| compound | space group | system | method | remark | result |
|---|---|---|---|---|---|
| gas-phase oxidative addition of NH3 to CuI to form CuH(NH2)I | - | - | transition-state theory with Eckart tunneling on ωB97M-V//ωB97X-D3(BJ) | this method missed its lab check on rates; needs a change of spin, so may be far slower; may be far slower at low pressure; the pair may be trapped as a complex; a path in another spin may be far faster | log10 of the reaction probability per collision (100 °C, triplet path, high-pressure limit) -42.5; log10 of the reaction probability per collision (200 °C, triplet path, high-pressure limit) -34.3; log10 of the reaction probability per collision (300 °C, triplet path, high-pressure limit) -28.8; log10 of the reaction probability per collision (400 °C, triplet path, high-pressure limit) -24.9 |
| orthorhombic Rh2CaB2 | Fddd | r2SCAN-optimized geometry with lattice parameters a < b < c | r2SCAN + Boltzmann transport with a constant mean free path | not checked against measurements | transverse orbital magnetoresistance Δρ/ρ (averaged over three axes, with field times mean free path at 100 T nm) 2.4 %; transverse orbital magnetoresistance Δρ/ρ (averaged over three axes, with field times mean free path at 1000 T nm) 73 %; longitudinal orbital magnetoresistance Δρ/ρ (averaged over three axes, with field times mean free path at 100 T nm) 0.75 %; longitudinal orbital magnetoresistance Δρ/ρ (averaged over three axes, with field times mean free path at 1000 T nm) 16 % |
| S substituting for Si at the coincidence interface of tetragonal MoSi2(110) with Ta-terminated WC-type TaN(0001) | - | solute coverage 1 atom per 0.71 nm², 4:9 coincidence cell, 0.1° rotation, TaN strained 2.8% and 2.5% | RPBE | not checked against measurements; an idealized interface, with no sites tried inside the TaN | segregation energy from a substitutional site in bulk MoSi2 (negative if bound) (most stable site) -0.97 eV |
| dissociative electron attachment to gas-phase TaH2Cl3 yielding H⁻ and TaHCl3 | - | - | r2SCAN-D4//ωB97X-D3(BJ) | not checked against measurements | thermochemical threshold energy at 0 K 1.93 eV |
| amorphous Si3N4 with 4.3 NH2 and 4.3 NH per nm² | - | reaction [C5H7O2]* + Hf(NMe2)4 → NMe2* + [C5H7O2]Hf(NMe2)3 (Hf(NMe2)4 = tetrakis(dimethylamido)hafnium) at a full inhibitor layer of acetylacetone (enol) (bound by Hacac + NH2* → C5H7O2* + NH3; 3.4 per nm²), less one molecule per cell,, 1.16 nm² cell, gas at 10 Pa | transition-state theory on ωB97M-V//r2SCAN+rVV10 | not checked against measurements; from a constrained structure, not a true saddle; its edge-sharing tetrahedra may be unusually reactive; one patch of a glass that a learned potential made; the slab has a lower form; with estimated vibrations | log10 of the rate constant of the reaction from the adsorbed state in s⁻¹ (250 °C) -25.0 |
| HfCp(NMe2)3 adsorbed on bare CoSi2(111), ending in a Si-Co-Si trilayer | - | coverage 0.91 per nm², intact | rev-vdW-DF2 | not checked against measurements | adsorption energy (negative if bound) -1.79 eV |
| amorphous multicomponent oxide with In, Ga and Zn cations in a mole ratio of 5:1:6 | - | O atom (neighbours Zn at 1.93 Å (which has 4 O), Zn at 2.10 Å (4 O), In at 2.13 Å (5 O), In at 2.42 Å (4 O); 3.05 Å from the defect) at an O vacancy holding one H (charge -1; as H on metal; the missing O was bonded to 2 In and 2 Zn; nearest metals In at 1.6 Å, In at 1.9 Å, In at 2.5 Å, Zn at 2.5 Å and Zn at 2.8 Å) | r²SCAN | not checked against measurements; a learned potential made the glass; it may ionize in a larger cell; metals trap two of the electrons, and in HSE06 such forms are almost never as stable as charge +1; includes a lasting rearrangement of the glass; without the cell's charged background, about 0.2 eV higher per unit of positive charge; with the core hole its sign may differ | initial-state O 1s binding-energy shift (relative to its element's mean in the defect-free film) -0.22 eV; initial-state O 1s binding-energy shift (relative to the same atom without the defect) -0.64 eV |
| bare W(110) | - | reaction Hf(OtBu)4 → Hf(OtBu)3* + OtBu* (Hf(OtBu)4 = tetrakis(tert-butoxo)hafnium) at a full inhibitor layer of ethanol (bound by EtOH → C2H5O* + ½ H2; 6.7 per nm²), 1.48 nm² cell, gas at 10 Pa | transition-state theory on optB88-vdW//r2SCAN+rVV10 | not checked against measurements; from a constrained structure, not a true saddle; with estimated vibrations | log10 of the rate constant of the reaction from the adsorbed state in s⁻¹ (250 °C) -58.7 |
| Ni at the hcp Ru Σ7 (21-30)[0001] symmetric tilt GB | - | one solute per 0.61 nm² of boundary area | r²SCAN | not checked against measurements; the host has moments that may be an artifact | free-surface segregation energy from a substitutional site in bulk Ru (negative if bound) (solute at its most stable site on either fracture surface) -0.84 eV |
| (0001)-oriented α-Al2O3 with its surface hydroxylated to 15.3 bridging OH per nm² | - | In atom (bonded to 3 C, and to O of the surface) of intact adsorbed InEt3, adsorption density 0.73 nm⁻² | HSE06 ΔSCF on r2SCAN+rVV10 geometries | not checked against measurements | core-level In 3d5/2 binding-energy shift (relative to In bonded to 3 C in gaseous InEt3) -1.94 eV |
| cubic BN | F-43m | substitutional P impurity at the N site (P(N)), electrically neutral | PBEsol (partly with r2SCAN force constants) + T-matrix | not checked against measurements | resonant phonon-scattering frequency 12 THz |
| aqueous cleavage of the Si-C bond of Si(OH)3-C≡CH (a cluster model of a low-k film, as made or after a plasma) by water | - | model with 3 extra explicit waters, reacting associatively in pure water | LC-ωPBE-D3(BJ)/SMD//B3LYP-D4 | this method missed its lab check; the change with temperature is unreliable | log10 of the Eyring rate per bond in s⁻¹ (80 °C, in pure water) -4.9; log10 of the Eyring rate per bond in s⁻¹ (160 °C, in pure water) -3.3 |